Formula & Space group & Case & Functional & Remark & Result \\
\hline
the aqueous conversion of [Hf(C2H5NO2)(OH)4(H2O)] (distorted octahedral, singlet, ligand bound by 1 carboxyl O, protonated at amine N) to [Hf(C2H4NO2)(OH)3(H2O)] (octahedral, singlet, ligand bound by 1 amine N and 1 carboxyl O) & - & balanced by liquid water; ligand, in any protonation state: glycinate & LC-ωPBE-D3(BJ)/SMD//B3LYP-D4 with no outer waters & not checked against measurements & standard Gibbs energy change (ΔG°, 25 °C) -21.9 kJ/mol \\
wurtzite GaN with Be on 8.33% of the cation sites and O on 8.33% of the anion sites & - & stress-free, one quasi-random Ga44Be4N44O4 cell & PBEsol & the same calculation in r2SCAN+rVV10 missed its lab check & high-frequency dielectric constant perpendicular to the c axis 5.63; ε∞ (E ∥ c) 5.80 \\
freestanding HfO$_{2}$ membrane with ($\bar{1}$11) faces and 5 cation layers, derived from the monoclinic P21/c polymorph & - & with 4 × (O added as a peroxide) on each face per 44 Å² cell & r2SCAN+rVV10 & the same calculation in HSE06 missed its lab check; the k-mesh can miss a band edge & ionisation energy from the bulk band edge (mean of both faces) 8.95 eV \\
WOF$_{3}$(AsH$_{3}$)⁻ formation by gas-phase elimination of atomic F from WOF$_{4}$(AsH$_{3}$)⁻ & - & - & ωB97M-V//ωB97X-D3(BJ) & not checked against measurements; a ground state's spin is unsure & dissociation energy D_0 6.02 eV \\
gas-phase dissociation VCl3(OEt) → VCl3 + OEt & - & - & r2SCAN-D4//ωB97X-D3(BJ) & not checked against measurements; a structure keeps a stray imaginary mode & dissociation energy at 0 K 3.51 eV \\
a-In–Ga–Zn–O with cation ratio In:Ga:Zn = 2:1:2 & - & Zn atom (bonded to 4 O; 3.69 Å from the defect) at an O vacancy holding one H (charge +1; as H on metal; the missing O was bonded to 2 Ga and 1 Zn; nearest metals Ga at 1.8 Å, Zn at 2.1 Å, Ga at 2.3 Å, Zn at 2.9 Å and In at 3.2 Å) & r2SCAN & not checked against measurements; a learned potential made the glass; without the cell's charged background, about 0.2 eV higher per unit of positive charge; with the core hole its sign may differ & initial-state chemical shift of the Zn 1s binding energy from its mean in the defect-free film 0.16 eV; initial-state contribution to the Zn 1s binding energy shift, referenced to the same atom with no defect present -0.05 eV \\
GaEt3 adsorbed on hydroxylated bixbyite In2O3(111), with 3.4 bridging OH per nm² & - & coverage 0.56 per nm², intact & r2SCAN+rVV10 & at best metastable, as a reacted form is lower in r2SCAN+rVV10 & closest bonding distance of adsorbate Ga to surface O 2.05 Å; largest Ga-C bond length change upon adsorption 0.062 Å \\
interstitial O in amorphous In-Ga-Zn oxide (In:Ga:Zn = 5:1:6) & - & at a site where it rests at charge 0 as a peroxide ion, with O bonded to Zn at 1.97 Å, Zn at 1.99 Å, and O bonded to In at 2.15 Å, In at 2.24 Å & r2SCAN & a learned potential made the glass; not checked against measurements, and a related check on crystals missed; one site in one model & transition level ε(0/2-) measured from the VBM 0.82 eV \\
GaH$_{2}$(NH$_{2}$)⁻(g) → GaH(NH$_{2}$)(g) + H⁻(g) & - & - & ωB97M-V//ωB97X-D3(BJ) & not checked against measurements; the ion is at best metastable & dissociation energy D_0 2.52 eV \\
gas-phase ion-pair formation e⁻ + CH2FCH=CH2 → allyl⁺ + F⁻ + e⁻ & - & parent molecule: 3-fluoropropene, allyl: allyl radical & ωB97M-V//ωB97X-D3(BJ) & not checked against measurements & reaction threshold energy from thermochemistry at 0 K 8.85 eV \\
polar orthorhombic HfO$_{2}$ (space group 29) with a cation-site Ti fraction of 6.25% & - & (111) film at +2% biaxial strain, one quasi-random Hf30Ti2O64 cell & r2SCAN+rVV10 & - & volume per cation 33.63 Å³; average polar anion displacement relative to the fluorite structure 0.249 Å; average biaxial film stress σ$_{f}$ (compressive negative) 5.9 GPa \\
the gas-phase dissociation NBr2⁻ (in loosely held pieces) → NBr⁻ (as loosely held pieces) + Br & - & - & ωB97M-V//ωB97X-D3(BJ) & not checked against measurements & dissociation energy D_0 2.55 eV \\
RhO(CH$_{2}$CHCH$_{2}$)* → RhO* + CH$_{2}$CHCH$_{2}$* on Rh(111) & - & - & rev-vdW-DF2 & this method puts whole depositions too far uphill & surface reaction energy ΔE, each adsorbate in its own cell 0.39 eV \\
MoO$_{2}$F on Si/Mo(110) at an Si precoverage of 16.9 atoms/nm² & - & 1.12 nm² cell & rev-vdW-DF2 & the surface itself rearranges; the layer rearranges into a higher form than its reference, and a lower one may exist; an adsorbed state may be short-lived & shortest interfacial Mo–Si bond, adsorbate Mo to surface Si 2.36 Å; shortest interfacial O–Si bond, adsorbate O to surface Si 1.72 Å; d_Mo–F of the adsorbed species 1.89 Å; maximum Mo-O bond length within the adsorbate 2.32 Å \\
bulk MgO crystal & Fm-3m & etch reaction MgO(s) + 2 CH3OH(g) → Mg(OCH3)2(g) + H2O(g) & ωB97M-V//r2SCAN+rVV10 & only r2SCAN+rVV10 has a lab check's verdict & net reaction energy per atom removed 3.22 eV \\
Ir adatom on freestanding pristine 1H-WSe$_{2}$ monolayer, biaxially stretched by 6% & - & - & rev-vdW-DF2 on r2SCAN+rVV10 geometries & the same calculation in r2SCAN+rVV10 missed its lab check & E$_{ads}$ at the most favorable site, referenced to the isolated atom, positive for binding 5.68 eV; energy at the penetration transition state, referenced to the free atom -4.18 eV \\
neutral complex [Sn(C$_{2}$O$_{4}$)(OH)$_{2}$(H$_{2}$O)$_{2}$] in water & - & octahedral, singlet, ligand bound by 2 carboxyl O; ligand, in any protonation state: oxalate & ωB97M-V/SMD//B3LYP-D4 with no outer waters & - & Wiberg bond order of the Sn–O(carboxyl) bond 0.43; Sn–OH Wiberg bond index 0.66; Wiberg index of the tin–water bond 0.32 \\
H added to a Zn vacancy near the interface of amorphous HfO$_{2}$ on amorphous InGaZn$_{4}$O$_{7}$ & - & 2.2 Å into the amorphous InGaZn4O7 from interface 1 & TASK & one site in one model; one charge is only metastable; the glass itself may hold the carrier; the passivant doesn't stay bonded at the defect; the defect moves or rebonds away from this site; includes a wider rearrangement of the stack; the same calculation in HSE06 missed its lab check & ε(+3/+2) − E$_{VBM}$, a-InGaZn$_{4}$O$_{7}$ -0.40 eV \\
an isolated pair of neutral Cd and La atoms & - & lowest electronic state found, spin-unrestricted & scalar-relativistic r2SCAN & - & ⟨S^2⟩ at 1.4 Å separation 0.77; ⟨S^2⟩ at 1.5 Å separation 3.78; ⟨S^2⟩ at 1.6 Å separation 3.77; ⟨S^2⟩ at 1.8 Å separation 3.77; ⟨S^2⟩ at 2 Å separation 3.76; ⟨S^2⟩ at 2.2 Å separation 3.76 \\
amorphous InGaZnO4 (cooled at 270 K/ps) & - & In atom (neighbours O at 2.04, 2.09 and 2.30 Å; nearest metal Zn at 3.12 Å; 2.88 Å from the defect) with the most spin in its sphere at an O vacancy holding one H (charge 0; as H on metal; the missing O was bonded to 1 In, 1 Ga and 2 Zn; nearest metals Ga at 1.9 Å, Zn at 2.4 Å, Zn at 2.5 Å, In at 2.9 Å and Ga at 3.4 Å) & r2SCAN & not checked against measurements; a learned potential made the glass; this method's Ga and In couplings were 30 to 70% too small in two measured radicals; the isotropic part lacks core polarization; this form is never the stable one in HSE06 & isotropic ¹¹⁵In HFCC 6217 MHz; smallest-magnitude principal value of the ¹¹⁵In hyperfine tensor 6114 MHz; middle eigenvalue of the In-115 hyperfine matrix (ordered by magnitude) 6115 MHz; largest-magnitude principal value of the ¹¹⁵In hyperfine tensor 6424 MHz \\
gaseous PH2(OiPr) & - & name: isopropoxyphosphine & ωB97M-V//ωB97X-D3(BJ) & not checked against measurements & vertical IP 9.74 eV; IP_ad 8.60 eV \\
CuAl$_{2}$ (copper dialuminide) & #140 & freestanding 3.96 nm (110) film, 37 atomic layers, both faces Al-terminated and cut 1.35 Å above the next Al layer, 300 K, current along [1-1-1] & PBEsol on rescaled r2SCAN geometries & not checked against measurements & ballistic conductance per unit width for a Fermi level shift of -0.2 eV 39.6 G₀/nm; ballistic conductance per unit width for a Fermi level shift of -0.1 eV 39.7 G₀/nm; ballistic conductance per unit width for a Fermi level shift of +0.1 eV 41.4 G₀/nm; ballistic conductance per unit width for a Fermi level shift of +0.2 eV 39.9 G₀/nm \\
gas-phase dissociative ionization e⁻ + AlBr3(PMe3) → AlBr3⁺ + PMe3 + 2 e⁻ & - & - & B2GP-PLYP-D3(BJ)//ωB97X-D3(BJ) & not checked against measurements & reaction threshold energy from thermochemistry at 0 K 12.10 eV \\
gaseous CdF2 & - & name: cadmium difluoride & binary-encounter-Bethe (BEB) theory on Hartree-Fock orbitals with an ωB97M-V threshold & not checked against measurements & total electron ionization cross section at 15 eV 0.0740 Å²; total electron ionization cross section at 20 eV 0.880 Å²; total electron ionization cross section at 30 eV 2.58 Å²; total electron ionization cross section at 50 eV 4.56 Å²; total electron ionization cross section at 70 eV 5.42 Å²; total electron ionization cross section at 100 eV 5.85 Å² \\